Calculated properties

- SmZn2Ga2(001) surface (space group I4/mmm): RPBE (remark: on (001), C next to Sm, H to Ga and Sm) barrier to splitting gaseous CH4 in RPBE 1.21 eV, transition-state energy for splitting CH4 in RPBE 1.21 eV, energy of CH4's fragments side by side in RPBE 0.63 eV
- chalcopyrite silver gallium sulfide(110) surface (space group I-42d): RPBE (remark: on (110), C next to Ga, H to Ga and S) barrier to splitting gaseous CH4 in RPBE 1.935 eV, transition-state energy for splitting CH4 in RPBE 1.94 eV